First-principles data

When gaseous InH(NEtMe) (name: (ethylmethylamido)hydridoindium) is calculated with r2SCAN-D4//ωB97X-D3(BJ) (remark: not checked against measurements), the IP_vert is 7.46 eV, the adiabatic ionization energy is 6.30 eV, the vertical electron affinity is 0.99 eV, the AEA is 1.57 eV and the vertical photodetachment energy of the anion is 1.84 eV.
When interstitial O diffusion in TiB2 (space group P6/mmm, #191) (along the fastest diffusion direction, in the (001) plane) is calculated with RPBE + harmonic transition-state theory on rescaled r2SCAN geometries and vibrations (remark: not checked against measurements; most of the impurity would be trapped at vacancies, so a measured diffusivity would be lower), the log10 of the diffusion coefficient in m²/s at 100 °C is -16.6, the log10 of the diffusion coefficient in m²/s at 400 °C is -12.2, the log10 of the diffusion coefficient in m²/s at 800 °C is -10.2, the apparent activation energy of the diffusion coefficient at 400 °C is 0.73 eV and the log10 of the diffusion pre-exponential factor D0 (m²/s) at 400 °C is -6.7.
When the gas-phase reaction SiHMe(OEt)2 + NH3 → SiMe(NH2)(OEt)2 + H2 is calculated with transition-state theory on CCSD(T)//PBE0-D3(BJ) (remark: not checked against measurements; the barrier from the reactants' complex may be much higher), the log10 of the reaction frequency per molecule (s⁻¹) in 100 Pa of co-reactant at 200 °C is -15.7, the log10 of the reaction frequency per molecule (s⁻¹) in 100 Pa of co-reactant at 300 °C is -12.6 and the log10 of the reaction frequency per molecule (s⁻¹) in 100 Pa of co-reactant at 400 °C is -10.5.
When gaseous Mo(CO)5(N2) (name: pentacarbonyl(dinitrogen)molybdenum) is calculated with binary-encounter-Bethe (BEB) theory on Hartree-Fock orbitals with an ωB97M-V threshold (remark: not checked against measurements; its ionization threshold is unsure; Hartree-Fock's electronic state may differ from DFT's), the total electron-impact ionization cross section at 10 eV is 0.859 Å², the total electron-impact ionization cross section at 12 eV is 1.84 Å², the total electron-impact ionization cross section at 15 eV is 3.06 Å², the total electron-impact ionization cross section at 20 eV is 5.68 Å², the total electron-impact ionization cross section at 30 eV is 11.9 Å² and the total electron-impact ionization cross section at 50 eV is 17.9 Å².
When the band of the symmetric Si-H stretch of SiH2 bonded to C and Si (one mode per cell) at the reacting site after the step Si2H6(g) → Si2H5* + H* (at the two atoms of one dimer (bare Si and bare C)) on bare Si(001)-2×1 (supercell cross-section 2.4 nm²) is calculated with r2SCAN+rVV10 (remark: not checked against measurements; this method's intensities are noisy on Si and Ge, and weak ones by twofold or more; the product may have lower forms), the IR intensity per cell with the field normal to the surface is 17 km/mol.
When CaRhIn (space group Pnma) (r2SCAN structure, axes b < a < c) is calculated with HSE06 hybrid DFT, the ⟨vF⟩ is 6.95 ×10⁵ m/s.
We ran scalar-relativistic MP2 on an isolated pair of neutral Sc and Os atoms (lowest electronic state found, relative to the separate atoms) (remark: not checked against measurements; lacks spin-orbit coupling, which matters here; less sure, as one determinant describes the pair poorly) and found that its interatomic potential at 2 Å is -3.131 eV.
When a Ge dopant on an Al site next to a vacancy on the Al sublattice (GeAl–VAl) in α-Al2O3 (space group R-3c, #167) (charge -2, atom: Ge with 6 O at 1.85 to 1.94 Å, part of the defect) is calculated with r2SCAN ΔSCF (remark: such values missed their lab check), the Ge 2p core-level binding energy shift relative to substitutional Ge on the Al site in charge state +1 is -1.58 eV, the initial-state contribution to the Ge 2p core-level shift relative to substitutional Ge on the Al site in charge state +1 is -1.63 eV and the final-state relaxation contribution to the Ge 2p BE shift (reference: Ge on the Al sublattice at charge +1) is 0.05 eV.